{"formula": "GaIr2Li4Si", "sg": "P-4m2", "xc": "r²SCAN", "5d-projected local density of states at the Fermi level per eV per iridium atom": 0.45, "4s-projected local density of states at the Fermi level per eV per gallium atom": 0.062, "4p-projected local density of states at the Fermi level per eV per gallium atom": 0.40, "3p-projected local density of states at the Fermi level per eV per silicon atom": 0.38}
{"formula": "Ti5Ga2N3", "sg": "R-3m", "xc": "r²SCAN", "4s-projected local density of states at the Fermi level per eV per gallium atom": 0.008, "4p-projected local density of states at the Fermi level per eV per gallium atom": 0.14, "3d-projected local density of states at the Fermi level per eV per titanium atom": 0.96, "2p-projected local density of states at the Fermi level per eV per nitrogen atom": 0.12}
{"formula": "HfZr2Ga", "sg": "P4/mmm", "xc": "r²SCAN", "5d-projected local density of states at the Fermi level per eV per hafnium atom": 0.71, "4d-projected local density of states at the Fermi level per eV per zirconium atom": 0.79, "4s-projected local density of states at the Fermi level per eV per gallium atom": 0.017, "4p-projected local density of states at the Fermi level per eV per gallium atom": 0.22}
{"formula": "Pt3CuB", "sg": "C2/m", "xc": "r²SCAN", "5d-projected local density of states at the Fermi level per eV per platinum atom": 0.34, "3d-projected local density of states at the Fermi level per eV per copper atom": 0.17, "2p-projected local density of states at the Fermi level per eV per boron atom": 0.14}
{"formula": "AlNi2Sc2", "sg": "Immm", "xc": "r²SCAN", "3d-projected local density of states at the Fermi level per eV per scandium atom": 0.61, "3d-projected local density of states at the Fermi level per eV per nickel atom": 0.41, "3p-projected local density of states at the Fermi level per eV per aluminum atom": 0.61}
{"formula": "Ti2ScN", "sg": "Cmmm", "xc": "r²SCAN", "3d-projected local density of states at the Fermi level per eV per scandium atom": 0.81, "3d-projected local density of states at the Fermi level per eV per titanium atom": 1.15, "2p-projected local density of states at the Fermi level per eV per nitrogen atom": 0.079}
{"formula": "SnLa3N", "sg": "P63/mmc", "xc": "r2SCAN+rVV10", "5d-projected local density of states at the Fermi level per eV per lanthanum atom": 0.84, "4f-projected local density of states at the Fermi level per eV per lanthanum atom": 0.078, "5s-projected local density of states at the Fermi level per eV per tin atom": 0.011, "5p-projected local density of states at the Fermi level per eV per tin atom": 0.13, "2p-projected local density of states at the Fermi level per eV per nitrogen atom": 0.068}
{"formula": "MoPd12Sn3", "sg": "P4/mmm", "xc": "r²SCAN", "4d-projected local density of states at the Fermi level per eV per molybdenum atom": 1.52, "4d-projected local density of states at the Fermi level per eV per palladium atom": 0.19, "5s-projected local density of states at the Fermi level per eV per tin atom": 0.025, "5p-projected local density of states at the Fermi level per eV per tin atom": 0.29}